When HF + H₃PO₄ attack on the Si-O bond of the borosilicate glass cluster Si(OH)₃-OB(OH)₂, aqueous phase (3 additional explicit water molecules, 1 M preassociated etchant, associative pathway) is calculated with ωB97M-V/SMD//B3LYP-D4 (remark: this method missed its lab check), the electronic energy of adduct INT3 minus the sum of the electronic energies of the isolated reactants is -57.3 kJ mol⁻¹, the electronic energy ΔE of transition state 4 (Si–O bond rupture) referenced to the free reactants is -56.7 kJ mol⁻¹ and the electronic energy ΔE of the product complex referenced to the free reactants is -78.7 kJ mol⁻¹.
We ran ωB97M-V/SMD//B3LYP-D4 on the H₃PO₄-promoted aqueous-phase hydrolysis of the Si-N linkage in the Si(NH₂)₃-NHBH₂ cluster representing SiBN (extra explicit waters: 3, etchant: 1 M, mechanism: associative) (remark: this method missed its lab check) and found that its electronic energy of adduct INT3 minus the sum of the electronic energies of the isolated reactants is -138.9 kJ mol⁻¹, its electronic energy of the fourth transition state relative to the separated reactants (Si-O forms and H transfer) is -108.0 kJ/mol, its E_rel of intermediate 4 (adduct, electronic energy, zero at isolated reactants) is -182.0 kJ mol⁻¹, its ΔE_elec(TS5), H transfer, referenced to separated reactants is -97.4 kJ mol⁻¹, its electronic energy of INT5 (adduct) relative to the isolated reactants is -115.7 kJ mol⁻¹ and its ΔE(TS6) relative to separated reactants, Si-N bond cleavage is -100.7 kJ mol⁻¹.